Compound  System  Method  Remark  Work function [eV]
TiDyGe  (001) thin film, roughly 8 Å in thickness, outermost Dy sites occupied by Sc  HLE17  doubtful  3.27